Computed values

Crystal; Case; Method; Remark; Result
gas-phase reaction SiI3OCH3 → SiIOCH3 + I2; -; r2SCAN-D4//PBE0-D3(BJ); not checked against measurements; reaction enthalpy at 298 K 286.7 kJ mol⁻¹
gas-phase reaction MgH2 + NH3 → MgH(NH2) + H2; -; PBE0-D3(BJ); not checked against measurements; "reaction enthalpy at 298 K -40.5 kJ mol⁻¹; reaction entropy change at 298 K, 1 bar -5 J/(mol K)"
gas-phase reaction Al(EtCp)I2 → Al(CH3)I2 + cyclo[C(CH2)CHCHCHCH]; -; RPBE//PBE0-D3(BJ); not checked against measurements; reaction enthalpy at 298 K 88.8 kJ mol⁻¹
the gas-phase reaction P(NiPr2)3 → PH(NiPr2)2 + iPrN=CMe2; -; ωB97M-V//PBE0-D3(BJ); not checked against measurements; "reaction enthalpy at 298 K 66.2 kJ mol⁻¹; free energy change ΔG for the reaction at 298 K, 1 bar -6 kJ mol⁻¹; free energy change ΔG for the reaction at 500 K, 1 bar -54 kJ mol⁻¹; free energy change ΔG for the reaction at 700 K, 1 bar -101 kJ mol⁻¹"
gas-phase reaction NiBr2 + NH3 → NiBr(NH2) + HBr; -; PBE0-D3(BJ); not checked against measurements; "reaction enthalpy at 298 K 96.7 kJ mol⁻¹; reaction entropy change at 298 K, 1 bar 16 J/(mol K)"
gas-phase abstraction Pt(CH3)3Cp + OH → Pt(CH2)(CH3)2Cp + H2O; -; ωB97M-V//ωB97X-D3(BJ); this method missed its lab check on transition metals' reaction enthalpies; "enthalpy of reaction at 298 K -71.9 kJ mol⁻¹; reaction Gibbs energy Δ_rG at 100 °C and 1 bar -74.6 kJ mol⁻¹; reaction Gibbs energy Δ_rG at 200 °C and 1 bar -75.8 kJ mol⁻¹; reaction Gibbs energy Δ_rG at 300 °C and 1 bar -77.0 kJ mol⁻¹; reaction Gibbs energy Δ_rG at 400 °C and 1 bar -78.4 kJ mol⁻¹"
the gas-phase abstraction Rh(Me-amd)(CO)2 + H → Rh(CH3NC(CH3)NCH2)(CO)2 + H2; Me-amd: N,N'-dimethylacetamidinate; PW6B95-D3(BJ)//ωB97X-D3(BJ); the same calculation in ωB97M-V missed its lab check on transition metals' reaction enthalpies; enthalpy of reaction at 298 K -81.7 kJ mol⁻¹
gas-phase reaction HfCp2Cl2 + cyclo[NHSiH2NHSiH2] → Hf(cyclo[NSiH2NHSiH2])CpCl2 + CpH; "second reactant: a molecular model of a silazane ring of two Si; surface modeled: silicon nitride"; PBE0-D3(BJ)//ωB97X-D3(BJ); "not checked against measurements; a structure keeps a stray imaginary mode"; enthalpy of reaction at 298 K 40.9 kJ mol⁻¹
the gas-phase reaction Zr(CH3)2Cp2 → Zr(CH3)Cp2 + CH3; -; RPBE//PBE0-D3(BJ); not checked against measurements; reaction enthalpy at 298 K 217.0 kJ mol⁻¹
gas-phase reaction WOF2 → WOF + F; -; CCSD(T)//PBE0-D3(BJ); -; reaction enthalpy at 298 K 584.8 kJ mol⁻¹
NiH(tmeda)Cl + SiH3SiH2Cl product channel of the gas-phase Ni(tmeda)Cl2 + Si2H6 reaction; tmeda: tetramethylethylenediamine; r2SCAN-D4//ωB97X-D3(BJ); "not checked against measurements; a ground state's spin is unsure"; enthalpy of reaction at 298 K 81.7 kJ mol⁻¹
reaction SnCl4(g) + SiH2Cl2(g) → Sn(SiHCl2)Cl3(g) + HCl(g); -; ωB97M-V//ωB97X-D3(BJ); not checked against measurements; "enthalpy of reaction at 298 K 48.1 kJ mol⁻¹; reaction Gibbs energy Δ_rG at 100 °C and 1 bar 48.5 kJ mol⁻¹; reaction Gibbs energy Δ_rG at 200 °C and 1 bar 49.5 kJ mol⁻¹; reaction Gibbs energy Δ_rG at 300 °C and 1 bar 50.5 kJ mol⁻¹; reaction Gibbs energy Δ_rG at 400 °C and 1 bar 51.5 kJ mol⁻¹"
ligand redistribution NbBr5(g) + BH3(g) → NbHBr4(g) + BH2Br(g); -; CCSD(T)//ωB97X-D3(BJ); not checked against measurements; enthalpy of reaction at 298 K 7.3 kJ mol⁻¹
the gas-phase reaction Ru(EtCp)(dmpd) → Ru(dmpd) + EtCp; dmpd: 2,4-dimethylpentadienyl; ωB97M-V//PBE0-D3(BJ); not checked against measurements; reaction enthalpy at 298 K 516.0 kJ mol⁻¹
gas-phase abstraction pathway from ZrCl4 + H to ZrCl3 + HCl; -; r2SCAN-D4//ωB97X-D3(BJ); the same calculation in ωB97M-V missed its lab check on transition metals' reaction enthalpies; enthalpy of reaction at 298 K 55.4 kJ mol⁻¹
protolytic elimination of HF from MoF5 + HI to form MoF4I in the gas phase; -; PBE0-D3(BJ)//ωB97X-D3(BJ); the same calculation in ωB97M-V missed its lab check on transition metals' reaction enthalpies; enthalpy of reaction at 298 K -14.3 kJ mol⁻¹
gas-phase reaction Al(CH3CH(CH3)O)(CH3)2 → Al(CH3CH(CH3)O)(CH3) + CH3; -; RPBE//PBE0-D3(BJ); not checked against measurements; reaction enthalpy at 298 K 303.4 kJ mol⁻¹
gas-phase reaction AlH2(N(CH3)2) → AlH(N(CH3)2) + H; -; ωB97M-V//PBE0-D3(BJ); not checked against measurements; reaction enthalpy at 298 K 368.0 kJ mol⁻¹
gas-phase reaction P(NEtMe)3 → PH(NEtMe)2 + MeN=CHMe; -; PBE0-D3(BJ); not checked against measurements; "reaction enthalpy at 298 K 98.3 kJ mol⁻¹; reaction entropy change at 298 K, 1 bar 190 J/(mol K)"
gas-phase reaction Ir(allyl)(cod) + NH3 → Ir(NH2)(cod) + propene; cod: 1,5-cyclooctadiene; CCSD(T)//PBE0-D3(BJ); "not checked against measurements; a species has a lower, rearranged form"; reaction enthalpy at 298 K 106.7 kJ mol⁻¹
gas-phase reaction CrO2Cl2 + NH3 → CrO2Cl(NH2) + HCl; -; r2SCAN-D4//PBE0-D3(BJ); not checked against measurements; reaction enthalpy at 298 K 24.7 kJ mol⁻¹
gas-phase reaction InCl2(NEt2) → InCl2(NHEt) + C2H4; -; ωB97M(2)//PBE0-D3(BJ); not checked against measurements; reaction enthalpy at 298 K 79.7 kJ mol⁻¹
gas-phase reaction Ir(acac)(cod) → Ir(acac) + cod; acac: acetylacetonate, cod: 1,5-cyclooctadiene; RPBE//PBE0-D3(BJ); not checked against measurements; reaction enthalpy at 298 K 393.8 kJ mol⁻¹
the gas-phase oxidative addition RhCl(CO)2 + HI → RhHClI(CO)2; -; CCSD(T)//ωB97X-D3(BJ); the same calculation in ωB97M-V missed its lab check on transition metals' reaction enthalpies; enthalpy of reaction at 298 K -79.5 kJ mol⁻¹
gas-phase reaction RuCp2 → Ru(cyclo[CCHCHCHCH])Cp + H; -; rev-vdW-DF2//PBE0-D3(BJ); not checked against measurements; reaction enthalpy at 298 K 464.7 kJ mol⁻¹
the gas-phase reaction Hf(CH3)2Cp2 → Hf(CH3)Cp2 + CH3; -; ωB97M(2)//PBE0-D3(BJ); not checked against measurements; reaction enthalpy at 298 K 290.3 kJ mol⁻¹
formation of W(C2H5)I(CO)5 from W(CO)5 and CH3CH2I by gas-phase oxidative addition; -; r2SCAN-D4//ωB97X-D3(BJ); the same calculation in ωB97M-V missed its lab check on transition metals' reaction enthalpies; enthalpy of reaction at 298 K -59.1 kJ mol⁻¹
gas-phase reaction BH2N(C(CH3)(NCH(CH3)2))(CH(CH3)2) → BH2N(C(CH3)(NCHCH3))(CH(CH3)2) + CH3; -; r2SCAN-D4//PBE0-D3(BJ); not checked against measurements; reaction enthalpy at 298 K 280.9 kJ mol⁻¹
the gas-phase reaction BMe2(iBu) → BHMe2 + Me2C=CH2; -; ωB97M(2)//PBE0-D3(BJ); not checked against measurements; reaction enthalpy at 298 K 119.0 kJ mol⁻¹
gas-phase reaction Ir(acac)(chd) + NH3 → Ir(NH2)(chd) + Hacac; acac: acetylacetonato, chd: 1,3-cyclohexadiene; r2SCAN-D4//PBE0-D3(BJ); not checked against measurements; reaction enthalpy at 298 K 99.5 kJ mol⁻¹
addition MoO2Br2(g) + HCl(g) → MoO(OH)Br2Cl(g); -; r2SCAN-D4//ωB97X-D3(BJ); not checked against measurements; enthalpy of reaction at 298 K 0.2 kJ mol⁻¹
gas-phase reaction HCl + cyclo[NHSiH2NHSiH2] → NH2SiH2NHSiH2Cl; "second reactant: a molecular model of a silazane ring of two Si; surface modeled: silicon nitride"; r2SCAN-D4//ωB97X-D3(BJ); "not checked against measurements; a structure keeps a stray imaginary mode"; enthalpy of reaction at 298 K -137.2 kJ mol⁻¹